DFT results

Within HSE06, Ca2AgAuPb4 (P-4m2) (remark: doubtful: it includes the strain energy of another functional's geometry) is found to have a CaAgPb2–CaAuPb2 mixing energy (P4/nmm endmembers as reference) of -3.797 meV atom⁻¹.

Within HSE06, Ca4Ag3AuPb8 (I-42m) (remark: doubtful: it includes the strain energy of another functional's geometry) is found to have a CaAgPb2–CaAuPb2 mixing energy (P4/nmm endmembers as reference) of -1.403 meV atom⁻¹.